r2SCAN meta-GGA predicts that monoclinic HgPdF4 (#14) has a magnetic moment of 0.00 μB per atom.

r2SCAN+U predicts that tetragonal Rb2FeSbF6 (#139) has a magnetic moment of 0.00 μB per atom.

r2SCAN meta-GGA gives cubic GaCr2Se4 (#227) a magnetic moment of 0.97 μB per atom.

r2SCAN+U+rVV10 predicts that Rb2CrBr4Cl2 (Cmme) has a magnetic moment of 0.00 μB per atom.

r2SCAN meta-GGA predicts that monoclinic Nb4NiRu5 (#12) has a magnetic moment of 0.00 μB per atom.

r2SCAN+rVV10 predicts that trigonal Ba3MnU2S9 (#164) has a magnetic moment of 0.00 μB per atom.

r2SCAN meta-GGA predicts that hexagonal Mg2Co3Ge (#194) has a magnetic moment of 0.00 μB per atom.

r2SCAN meta-GGA predicts that Na3Cu(NO3)(P2O7)·3H2O (P21/m) has a magnetic moment of 0.00 μB per atom.

r2SCAN+U predicts that orthorhombic FeGaF5 (#71) has a magnetic moment of 0.00 μB per atom.

r2SCAN+U gives trigonal InPu2Br6 (#162) a magnetic moment of 1.22 μB per atom.

r2SCAN+U gives monoclinic BaCaCrF7 (#13) a magnetic moment of 0.30 μB per atom.

r2SCAN+U gives LaMnSbO6 (P312) a magnetic moment of 0.00 μB per atom.